First-principles data

r2SCAN+rVV10 run on a 3-atom Sn cluster on monolayer 1T-PtSe2, lowest heaped or upright form finished: minimum intra-cluster Sn-Sn bond length = 2.76 Å, shortest distance to a surface Se atom = 2.88 Å, Q_Bader of the cluster = 0.61 e, Hirshfeld-partitioned net spin moment on the supported cluster = 0.0 μB, adhesion energy of the cluster to the support, without cluster relaxation energy (positive = attractive) = 1.59 eV
r2SCAN+rVV10 run on Sn cluster with 5 atoms on Ag(111), lowest-energy flat-lying configuration finished: minimum intra-cluster Sn-Sn bond length = 2.95 Å, shortest distance to a surface Ag atom = 2.82 Å, Q_Bader of the cluster = 0.75 e, Hirshfeld-partitioned net spin moment on the supported cluster = 0.0 μB, adhesion energy of the cluster to the support, without cluster relaxation energy (positive = attractive) = 7.20 eV